DFT results

crystal, space group, case, method, remark, result
ZnInGaO4, R3m, "vanadium (V, which isn't a vacancy) on Zn's site, in the growth that favours it most, with chemical potentials relative to the elements of -2.22 eV for V and -0.21 eV for Zn", r²SCAN with HSE06 band edges, an unsure finite-size correction; not checked against measurements, "E_f(q = +3, E_F = E_VBM) -7.03 eV; defect formation energy with E_F halfway between the VBM and CBM -2.49 eV"
amorphous In-Ga oxide (In:Ga = 1:1), -, "Ga atom (bonded to 5 O; 3.53 Å from the defect) at interstitial H (charge -1; as H on metal; nearest metals In at 1.9 Å, In at 2.0 Å, Ga at 2.6 Å, In at 2.9 Å and Ga at 3.4 Å)", LAK on r²SCAN geometries, such values missed their lab check; a learned potential made the glass; usually not the lowest form at this charge; includes a lasting rearrangement of the glass, NQCC C_Q for Ga-71 -19.2 MHz
NH2 on pristine cubic (bixbyite) Y2O3(111), -, "coverage 0.52 per nm², intact", r²SCAN+rVV10, -, closest bonding distance of adsorbate N to surface Y 2.47 angstrom; largest-magnitude change in N-H bond length on adsorption (signed) -0.007 angstrom
NH2-covered Ru(10-15), -, 1.35 nm² cell, rev-vdW-DF2, "at best metastable in rev-vdW-DF2; a forced packing, past saturation", "E_form per adsorbate (mean, 17.7 nm⁻², reference states NH3(g), H2(g)) 0.30 eV"
antipolar Pbca-ZrO2 with 6.25% of the host cations replaced by gadolinium and 1.56% of the oxygen sites left vacant to compensate, -, "clamped to the polar phase's (001) plane at +2% biaxial strain, in its own lowest orientation, one quasi-random Zr30Gd2O63 cell", DFT-PBEsol, not checked against measurements, "pseudocubic lattice parameter, shortest axis 4.965 angstrom; pseudocubic lattice parameter b_pc, with a_pc ≤ b_pc ≤ c_pc 5.178 angstrom; longest pseudocubic lattice constant 5.368 angstrom"
3C-SiC, F-43m, "P on Si's site, with the pure elements as reservoirs", rev-vdW-DF2 with HSE06 band edges, not checked against measurements, defect formation energy with E_F halfway between the VBM and CBM 0.35 eV; stable charge state q at midgap E_F 1 e
ScAl7N8, "Cm, monoclinic", "P at the N position (P_N), an ordered alloy, on the 2a site with 4 Al neighbours at a mean 1.94 Å, with the pure elements as reservoirs", hybrid DFT (HSE06), an unsure finite-size correction; not checked against measurements, "E_f(q = +6, E_F = E_VBM) -1.70 eV"
Cu (copper), "Fm-3m, cubic", "cleavage along the (111) plane, cut between atomic planes 2.06 Å apart", DFT (r2SCAN), -, broken-bond density 54.3 per nm²; longitudinal elastic constant normal to the plane 285 GPa
single F-for-O substitution in an amorphous oxide with cation composition In:Ga:Zn = 1:1:2, -, "at an O site originally bonded to Ga at 1.86 Å, Ga at 1.88 Å, Zn at 1.99 Å, Fermi level at the conduction band minimum, against ½F2 and ½O2", DFT (r2SCAN), a learned potential made the glass; not checked against measurements; one site in one model, formation energy in charge state +1 -0.96 eV
reaction Si(NH2)(OSiH3)2(NHSiH3) + H2O → SiH3(NH2) + Si(OH)(NH2)(OSiH3)2 in aqueous solution, -, "undissociated molecules at 1 mol/L in pure water, no explicit solvent", DLPNO-CCSD(T)/CBS//B3LYP-D4 plus ωB97M-V/SMD solvation, checked against only a few measurements, reaction free energy at 25 °C -32.9 kJ/mol
a free-standing (111) film of 6 cation layers cut from polar orthorhombic (Pca21) Hf0.5Zr0.5O2, -, "polar axis c, Hf and Zr in alternate planes, with 1 × (OH⁻ added on the positive face and H⁺ added on the negative face) per 45 Å² cell", r²SCAN+rVV10, not checked against measurements; sensitive to the arrangement of H; the k-mesh can miss a band edge, electron affinity from the bulk CBM at the positive polar surface 2.48 eV; electron affinity from the bulk CBM at the negative polar surface 1.84 eV
gaseous Mo(NtBu)2H⁻, -, "triplet, anion of: bis(tert-butylimido)hydridomolybdenum", ωB97M-V//ωB97X-D3(BJ), "the singlet is spin-contaminated, so the true gap may differ much; a ground state's spin is unsure", ΔE_elec(singlet − triplet) 0.12 eV
clean Au(111) single-crystal surface, -, "ordered monolayer of the phosphonic acid C12H27O3P (R-PO(OH)2 → RPO3H* + ½ H2, R = dodecyl), 4.58 molecules per nm², 1 per cell", r²SCAN+rVV10 on rev-vdW-DF2 geometries, this kind of calculation missed its lab check; such changes were mostly too negative; without the herringbone reconstruction, ΔΦ -1.02 eV
regular Hf–O bond near the interface between amorphous SiO2 and amorphous HfO2 on top of it, -, "2.1 Å into the amorphous HfO2 from interface 1, total charge 0, reaction: among the atoms of Hf-O + NH3, a step that breaks Hf-O, Hf-O, Hf-O, Hf-O, Hf-O, Hf-O, Hf-O and N-H and forms Hf-O, Hf-N, Hf-O and O-H", DFT (r2SCAN), "one path at one site in one model; a more direct path may be much lower; an end point may not be fully relaxed; more than one step, with one saddle converged; not checked against measurements", "forward activation energy 2.55 eV; activation energy for the reverse reaction, E_a,r 0.05 eV"
the reaction cyclo[C(CH3)CH2CH2CHCH]* → MeCpH* + H* on Si-terminated PtSi(011) (axes b < a < c), -, MeCpH: 1-methylcyclopentadiene, rev-vdW-DF2, not checked against measurements, reaction energy with each species adsorbed separately -0.35 eV
a-HfO2 with an OH site density of 6.7 sites/nm², -, "tetrakis(dimethylamido)hafnium adsorbed on a full inhibitor layer of butylphosphonic acid (bound by BuPO3H2 + OH* → PC4H10O3* + H2O; 3.3 per nm²), less one molecule per cell,, 1.19 nm² cell", r²SCAN+rVV10, one patch of a glass that a learned potential made, nearest-neighbour distance from the molecule's N to inhibitor H 1.78 angstrom; height of the precursor's Hf relative to the undisturbed layer's topmost non-H atom -0.7 angstrom; sum of the Bader net atomic charges over the adsorbed molecule 0.08 e
amorphous phase of In-Ga-Zn-O with 4:1:1 cation stoichiometry, -, "O atom (bonded to 4 In at 2.13 to 2.28 Å) (the higher in coupling of 2 such), defect-free, quenched sample 2", HSE06 on r²SCAN geometries, such values missed their lab check; a learned potential made the glass, electric quadrupole coupling constant C_Q of the O-17 nucleus 1.53 MHz
diamond cubic silicon, "Fd-3m, cubic", "vacancy-H pair (V_Si–H_i), net spin 0 μB at charge +1 and 1 μB at charge 0", hybrid DFT (HSE06), "from an extrapolated curve; such barriers missed their lab check, and real ones can be far lower", classical hole capture barrier at charge 0 from the configuration coordinate diagram 0.00 eV
aqueous cleavage of the Ga-O bond of [Ga(OH)3-OSi(OH)3]⁻ (a cluster model of a silicate of Ga) by acid hydrolysis with H3O⁺, -, "3 further explicit waters, etchant at 1 mol/L, hydrolysis", LC-ωPBE-D3(BJ)/SMD//B3LYP-D4, "this method missed its lab check; includes the metal's uptake of water; the metal may hold too few waters; forms with a further bridge, which can be much lower, were left out", "relative Gibbs energy of the pre-reactive complex (25 °C, separated reactants as zero) -22.4 kJ/mol; free energy barrier to Ga–O bond breaking measured from the isolated reactants at 25 °C 13.3 kJ/mol; ΔG(separated reactants → product complex) at 25 °C -4.1 kJ/mol"
amorphous Al2O3 with 7.2 OH per nm², -, "full inhibitor layer of ethanethiol (bound by EtSH + OH* → C2H5S* + H2O), 1.11 nm² cell, 4.5 molecules per nm²", HSE06-D3(BJ)//r²SCAN+rVV10, r2SCAN+rVV10 missed its lab check on layers' densities and losses; one patch of a glass that a learned potential made; the full layer is unfavourable at 200 °C and 100 Pa; the slab has a lower form, mean energy of reaction per molecule 0.00 eV; reaction energy for reinstating the most weakly bound molecule in the layer -0.06 eV
dissociative electron attachment to gas-phase ZrCl2(NH2) yielding Cl⁻ and ZrCl(NH2), -, -, ωB97M-V//ωB97X-D3(BJ), not checked against measurements; a ground state's spin is unsure, reaction threshold energy from thermochemistry at 0 K 1.87 eV
clean (110) facet of Mo, -, "reaction [O]* + MoCl5 → Cl* + [O]MoCl4 at a full inhibitor layer of butanoic acid (bound by nPrCOOH → C4H7O* + O* + ½ H2; 3.9 per nm²), 1.54 nm² cell", rev-vdW-DF2//r²SCAN+rVV10, "not checked against measurements; the adsorbed precursor is ionized, so this holds only at about one per cell", reaction barrier from the adsorbed state 0.89 eV
"iridium (111) surface, bare before adsorption, with 3.9 × 10¹⁴ N atoms/cm² adsorbed", -, "reaction NH3(g) → N(surface) + 3/2 H2(g), 0.76 nm² cell", rev-vdW-DF2//r²SCAN+rVV10, r2SCAN+rVV10 missed its lab check, "integral reaction energy at this coverage, averaged from zero coverage 0.68 eV"
"BBr3 + HCOOH → BBr2OCHO + HBr TS (protolysis, gas phase)", -, singlet path, ωB97X-D3(BJ), -, imag. freq. (abs. value) 369 1/cm; Hirshfeld charge of the first reactant fragment -0.10 e
clean TiN(100) vs. a-HfO2 with 6.7 OH/nm², -, "initial uptake of tetrakis(dimethylamido)hafnium after the inhibitor butylphosphonic acid (100 Pa; a full layer wherever it stays), precursor at 10 Pa", transition-state theory on optB88-vdW//r²SCAN+rVV10 (no better than guessing on published processes), "r2SCAN+rVV10 missed its lab check on sticking probabilities; first steps on ideal surfaces, not a film's selectivity; one patch of a glass that a learned potential made; this approach missed its lab check on selectivity; uptake on HfO2 is rough; uptake on TiN(100) may be too low", decimal log of the ratio of uptake rates on TiN(100) and on HfO2 at 150 °C -79.7; decimal log of the ratio of uptake rates on TiN(100) and on HfO2 at 250 °C -64.4; decimal log of the ratio of uptake rates on TiN(100) and on HfO2 at 350 °C -54.0
La-substituted wurtzite GaN (16.7% cation-site substitution), -, "(0001) film at -1% biaxial strain, one quasi-random Ga40La8N48 cell", r²SCAN+rVV10, -, "unit-cell volume per cation site 25.01 Å³; axial ratio c/a 1.637; ⟨u⟩ 0.3769; (σ_xx + σ_yy)/2 with z along the plane normal, tensile positive -3.3 GPa"
"substrate-free ZrO2 film with a thickness of 8 cation layers, cut parallel to the (011) plane of the polar Pca21 crystal", -, "polar axis c, with 1 HF taken up on each face per 38 Å² cell", r²SCAN+rVV10, not checked against measurements; it may have no barrier to the lower form; only metastable, "(d_7,8 − d_bulk)/d_bulk for cation planes numbered from the +P face -11.3 %"
isolated system of one neutral tellurium atom and one neutral gold atom, -, "lowest electronic state found, relative to the separate atoms", scalar-relativistic LDA, not checked against measurements, interaction potential at an internuclear distance of 0.4 Å 8778.6 eV; interaction potential at an internuclear distance of 0.45 Å 6126.0 eV; interaction potential at an internuclear distance of 0.5 Å 4429.3 eV; interaction potential at an internuclear distance of 0.6 Å 2480.4 eV; interaction potential at an internuclear distance of 0.7 Å 1432.3 eV; interaction potential at an internuclear distance of 0.8 Å 853.5 eV
amorphous In-Ga-Zn oxide (In:Ga:Zn = 4:2:3), -, "O atom (neighbours Zn at 1.88 Å (which has 4 O), In at 2.12 Å (6 O), In at 2.17 Å (6 O), In at 2.60 Å (5 O); 2.65 Å from the defect) at interstitial H (charge -1; as H on metal; nearest metals In at 1.9 Å, In at 1.9 Å, Zn at 3.5 Å, Zn at 3.5 Å and In at 3.6 Å)", HSE06 on r²SCAN geometries, such values missed their lab check; a learned potential made the glass; usually not the lowest form at this charge; includes a lasting rearrangement of the glass, electric quadrupole coupling constant C_Q of the O-17 nucleus -2.14 MHz; quadrupolar asymmetry parameter η_Q 0.40
F-terminated α-cristobalite SiO2(101) (4.9 F nm⁻²), -, "etch step (*O)SiF3 + CF2(g) → SiF3-CF2-*O (CF2 inserting into the Si-O back bond; once the site has reacted with 2 HF), 1.63 nm² cell", r²SCAN+rVV10, charges from the smooth valence density, "sum of the Bader charges of the atoms from the gas phase at the TS -0.11 e; summed Bader partial charge of the atoms supplied by the gas (after reaction, before product desorption) -0.11 e"
ZrSiO4 (zirconium silicate), "I41/amd, tetragonal", "F-H pair (F_O–H_i), in its lowest form at each charge", DD-r²SCAN, not checked against measurements, "P_min (q = 0), lowest principal value of the elastic dipole tensor P_ij (P > 0 for expansion) -1.3 eV; middle principal value of the elastic dipole tensor P_ij at q = 0 (positive = expands the crystal) 2.3 eV; elastic dipole tensor, max. principal value (q = 0, > 0 for expansion) 10.4 eV"
gas-phase dissociative ionization e⁻ + CoCp2 → CoCp + Cp⁺ + 2 e⁻, -, -, r²SCAN-D4//ωB97X-D3(BJ), not checked against measurements; a ground state's spin is unsure, reaction threshold energy from thermochemistry at 0 K 12.18 eV